Calculated properties

the aqueous cleavage of the B-O bond of B(OH)2-OB(OH)2 (a cluster model of B2O3) by water (helped by H3PO4), 3 further explicit waters, etchant at 1 mol/L, associative path by PBE0-D3(BJ)/SMD//B3LYP-D4 (remark: this method missed its lab check; the change with temperature is unreliable) → log10 of the Eyring rate per bond in s⁻¹ (80 °C, 1 mol/L of etchant) 4.8, log10 of the Eyring rate per bond in s⁻¹ (160 °C, 1 mol/L of etchant) 4.5
the gas-phase ion-pair formation e⁻ + C2F5CH=CH2 → CF3CF2CHCH⁺ (rearranged) + H⁻ + e⁻, parent molecule: 3,3,4,4,4-pentafluoro-1-butene by ωB97M-V//ωB97X-D3(BJ) (remark: not checked against measurements) → thermochemical threshold energy at 0 K 12.34 eV
EtSH adsorbed on amorphous Si2N2O with 1.7 NH2, 3.4 OH and 3.4 NH per nm², undissociated, 0.85 molecules/nm² by HSE06-D3//r²SCAN+rVV10 (remark: not checked against measurements; one small patch, and a learned potential made the glass; the surface is metastable, as it has a lower form) → adsorption energy (negative if bound) -0.63 eV
bare Mo(110), C atom (bonded to H and 2 C, and to Mo of the surface; C-C 1.43 to 1.45 Å, C-surface Mo 2.20 Å; one of 2 alike) of intact adsorbed pyridine, coverage 0.89 per nm² by RPBE ΔSCF on r²SCAN+rVV10 geometries (remark: not checked against measurements) → core-level C 1s binding-energy shift (relative to C bonded to H and 2 C in gaseous pyridine, 1.39 and 1.39 Å from its heavy neighbours, after adding the adsorbate-free surface's work function) -2.18 eV
the gas-phase dissociation ZrF(NH2)⁺ → ZrF⁺ + NH2 by ωB97M-V//ωB97X-D3(BJ) (remark: not checked against measurements) → dissociation energy at 0 K 4.55 eV
surface-hydroxylated m-ZrO₂(1̄11) (4.5 OH_br/nm²), S atom (in SH; bonded to H, and to 2 Zr of the surface; accepting an H bond from O) of reacted H2S (split into SH (on Zr) and H (on O)), surface coverage 0.75 nm⁻² by HSE06 ΔSCF on r²SCAN+rVV10 geometries (remark: not checked against measurements; other products may be lower) → core-level S 2p3/2 binding-energy shift (relative to S bonded to 2 H in gaseous H2S) -3.69 eV
substitutional Al on Sc sites at the Al₃Sc(111)/TiN(111) interface (Ti-terminated TiN), 1:4 surface-cell coincidence at 0° rotation, TiN strained by -3.4% and -3.4%, one antisite atom per 0.87 nm² by RPBE (remark: not checked against measurements; an idealized interface, with no sites tried inside the TiN) → segregation energy from a substitutional site in bulk Al3Sc (negative if bound) (most stable site) -1.33 eV
the reaction NH* → H* + N* on Si/Ti-terminated C54-TiSi2(131) (axes a < b < c) by RPBE//rev-vdW-DF2 (remark: not checked against measurements) → reaction energy (each species adsorbed separately) 0.31 eV
Si dangling bond with two C back-bonds and one N back-bond near the nitridated SiO2/4H-SiC(11-20) interface, 0.6 Å into the 4H-SiC from interface 1, total charge 0, reaction: Si-F + H2O → Si-OH + HF by HSE06 hybrid DFT (remark: one path at one site in one model; an end point may not be fully relaxed; more than one step, with one saddle converged; not checked against measurements) → energy of the transition state relative to the neutral passivated site alone and H2O in the gas 1.74 eV
dissociation of adsorbed TaI₂ into TaI* and I* on Al-terminated Al₃Ta(110) by r²SCAN+rVV10//rev-vdW-DF2 (remark: the same calculation in rev-vdW-DF2 missed its lab check) → activation barrier from the adsorbed reactant 0.74 eV
Si-terminated NiSi₂(111) slab with adsorbed cyclo[C(CH₂CH₃)(SiCl₃)CHCHCHCH] by r²SCAN+rVV10//rev-vdW-DF2 (remark: the same calculation in rev-vdW-DF2 missed its lab check) → adsorption energy (negative if bound) -1.07 eV, formation energy (against CH4(g), SiH4(g), HCl(g) and H2(g)) 4.40 eV
cyclo[CCH₂CHCHCHCH₂CH₂CH] ring adsorbed on Si-terminated IrSi(011) (b < a < c setting) by optB88-vdW//rev-vdW-DF2 (remark: the same calculation in rev-vdW-DF2 missed its lab check) → formation energy (against CH4(g) and H2(g)) 7.49 eV
polar orthorhombic (Pca21) ZrO₂ with Al on 6.25% of the cation sites and compensating vacancies on 1.56% of the O sites, epitaxially strained to the (001) plane of the polar phase at +2% biaxial strain, in its own lowest-energy orientation, single Zr₃₀Al₂O₆₃ SQS by r²SCAN+rVV10 → mean Bader charge of Al 2.59 e, mean Bader charge of Zr 2.69 e, mean Bader charge of O -1.36 e
single Mg atom on free-standing ML 1T-SnS₂ with a top-bottom S vacancy pair at the shortest possible separation by r²SCAN+rVV10 (remark: this method missed its lab check; may not be converged) → energy relative to the free atom (at the transition state for passing through) -1.07 eV, energy relative to bulk Mg (at the transition state for passing through) 0.74 eV, energy relative to an adatom on the pristine sheet (at the transition state for passing through) 1.27 eV
gallium(III) phosphide (GaP) in F4̄3m, substitutional C solute on the P site at a coherent (111) twin boundary, rotation twin, charge state -1, relative to the same bulk site on the lower-energy side of the polar boundary by r²SCAN (VASP) (remark: not checked against measurements; uncertain by about 0.005 eV from the potential step across the fault) → site energy (1.2 Å from the fault's middle towards the cation face, in hexagonal stacking) 0.040 eV, site energy (2.0 Å from the fault's middle towards the anion face, in cubic stacking) 0.019 eV, site energy (4.3 Å from the fault's middle towards the cation face, in cubic stacking) 0.004 eV, site energy (5.1 Å from the fault's middle towards the anion face, in cubic stacking) 0.002 eV, site energy (7.5 Å from the fault's middle towards the cation face, in cubic stacking) 0.000 eV
Cl on O's site in amorphous InGaZnO4 (cooled at 3 K/ps), at an O site originally bonded to Zn at 1.99 Å, In at 2.03 Å, In at 2.05 Å, Fermi level at the conduction band minimum, against ½Cl2 and ½O2 by r2SCAN meta-GGA (remark: a learned potential made the glass; not checked against measurements; one site in one model) → formation energy (charge +1) 0.92 eV
Co(CH₃C(O)CHC(CH₂)O) on the Si-terminated CoSi₂(111) surface by rev-vdW-DF2 → shortest bond from adsorbate Co to surface Si 2.27 Å, shortest bond from adsorbate Co to surface Co 2.54 Å, shortest bond from adsorbate C to surface Si 1.98 Å, shortest bond from adsorbate O to surface Si 1.77 Å, shortest bond from adsorbate O to surface Co 2.21 Å, longest C-C bond length within the adsorbate 1.51 Å
aqueous conversion of [Co(OH)(H2O)5]⁺ (octahedral, quartet) to [Co(OH)(H2O)3]⁺ (tetrahedral, quartet), H₂O(l) used to balance the equation by ωB97M-V/SMD//B3LYP-D4 with no outer waters (remark: not checked against measurements) → standard Gibbs energy change at 25 °C 16.6 kJ/mol
rutile-phase TiO₂ containing 1 Mg in place of Ti and 1 vacant O site per 8 formula units, epitaxial (110) film at a biaxial strain of 0%, most stable of the arrangements tested, Cm phase, in the ideal rutile frame with a ≤ b by PBEsol on r²SCAN+rVV10 geometries (remark: not checked against measurements; for one orientation of the dopants) → mean Born effective charge of Mg along a 2.36 e, mean Born effective charge of Mg along b 2.36 e, mean Born effective charge of Mg along c 2.37 e, mean Born effective charge of Ti along a 5.50 e, mean Born effective charge of Ti along b 5.50 e, mean Born effective charge of Ti along c 6.42 e
OH on Se's site in free-standing monolayer GaSe by HSE06 hybrid DFT (remark: not checked against measurements) → formation energy when neutral (from O2 gas, H2 gas and solid Se) -0.18 eV
polar orthorhombic (Pca21) ZrO2 with Ge on 6.25% of the cation sites, (001) film at -3% biaxial strain, one quasi-random Zr30Ge2O64 cell, single domain, axis 1 the long one and 3 along the polarization as counted from fluorite by DFT-LDA (remark: not checked against measurements) → elastic constant C44 85 GPa, elastic constant C55 94 GPa, elastic constant C66 144 GPa
bare NiAl(110), C atom (bonded to 3 H and N; one of 2 alike) of intact adsorbed HNMe2, coverage 1.08 per nm² by PBEsol ΔSCF on r²SCAN+rVV10 geometries (remark: not checked against measurements; the hole is probably overscreened in this small cell) → core-level C 1s binding-energy shift (relative to C bonded to 3 H and N in gaseous HNMe2, after adding the adsorbate-free surface's work function) -0.60 eV
Si(100)-(2×1)-H phase with all dimers doubly occupied as H–Si–Si–H, band of the antisymmetric C-H stretch of CH3 bonded to C (6 modes per cell) at the reacting site after the step Si-H* + Hf(NEtMe)4 → Si-Hf(NEtMe)3* + HNEtMe, 1.2 nm² surface cell by DFT (PBEsol) (remark: not checked against measurements; the product may have lower forms) → infrared intensity (per cell, field normal to the surface) 20 km/mol
the gas-phase dissociative electron attachment e⁻ + BMe2(NMe2) → BMe2⁻ + NMe2 by CCSD(T)//ωB97X-D3(BJ) (remark: not checked against measurements) → thermochemical threshold energy at 0 K 5.17 eV
ferroelectric LN in R3c, nitrogen atom occupying an oxygen lattice site (NO) by DD-RSH-CAM (remark: this method missed its lab check) → transition level above valence band (+4/-1) 3.16 eV, transition level below conduction band (+4/-1) 3.13 eV
gas-phase dissociation Te(OMe) → Te + OCH3 by PBE0-D3(BJ)//ωB97X-D3(BJ) (remark: not checked against measurements) → bond dissociation energy at 0 K 2.03 eV
4H-silicon carbide, silicon self-interstitial (Siᵢ), 4H polytype, charge state +3, S = 1/2, approximately C_3v symmetry by PBEsol on HSE06 geometries (remark: this charge is never the stable one) → net spin on all the C atoms 0.41 electrons, net spin on all the Si atoms 0.59 electrons
reaction Zn(C2H5)(acac)* → Zn(acac)* + C2H5* on Ru(0001), acac: acetylacetonate by harmonic transition-state theory on r²SCAN+rVV10//rev-vdW-DF2 (remark: the same calculation in rev-vdW-DF2 missed its lab check on barriers) → log10 of the forward rate constant in s⁻¹ (200 °C) 10.2, log10 of the forward rate constant in s⁻¹ (300 °C) 10.7, log10 of the forward rate constant in s⁻¹ (400 °C) 11.0, log10 of the backward rate constant in s⁻¹ (300 °C, per site at unit coverages) 7.8, log10 of the reaction probability per collision from the gas (300 °C) 0.0
aqueous cleavage of the Si-N bond of Si(OH)2-NH in the ring Si(OH)2NH(SiH2NH) (a cluster model of silicon nitride) by water, 3 additional explicit water molecules, pure water, associative mechanism by ωB97M-V/C-PCM//B3LYP-D4 (remark: this method missed its lab check; the change with temperature is unreliable; ωB97M-V's Si-N barriers are far below those from measured etch rates) → log10 of the Eyring rate per bond in s⁻¹ (80 °C, in pure water) 4.6, log10 of the Eyring rate per bond in s⁻¹ (160 °C, in pure water) 4.4
gaseous RuH2F2, name: difluorodihydridoruthenium by ωB97M-V//ωB97X-D3(BJ) → Ru 4d share of the extra electron's orbital in the relaxed anion 85 %, F 2p share of the extra electron's orbital in the relaxed anion 14 %, root-mean-square radius of the extra electron's orbital in the relaxed anion 1.2 Å
gaseous GeH2(tBu)⁻, singlet, anion of: (tert-butyl)dihydridogermanium by ωB97X-D3(BJ) → Hirshfeld charge on the Ge atom -0.28 e, Hirshfeld charge on each lone H on the central Ge -0.16 e, Hirshfeld charge on the tert-butyl ligand -0.40 e
a-HfO₂ (6.7 OH/nm²), reaction [C2H5O]* + HfCl4 → Cl* + [C2H5O]HfCl3 at a full inhibitor layer of ethanol (bound by EtOH + OH* → C2H5O* + H2O; 5.9 per nm²), less one molecule per cell,, surface cell area 1.19 nm², p = 10 Pa by transition-state theory on r²SCAN+rVV10 (remark: not checked against measurements; from a constrained structure, not a true saddle; in the adsorbed product the ligand only bridges to the surface; one patch of a glass that a learned potential made; the separated products may be too high; the top may be a constrained point on the way into the layer; with estimated vibrations) → log10 of the net rate per site in s⁻¹, ignoring competing reactions (150 °C) 3.5, log10 of the net rate per site in s⁻¹, ignoring competing reactions (250 °C) 2.8, log10 of the net rate per site in s⁻¹, ignoring competing reactions (350 °C) 2.3